* Ag₄PdNiSn₂ (No. 6), +2% equibiaxial strain in (001): GGA-PBEsol volume 17 Å³/atom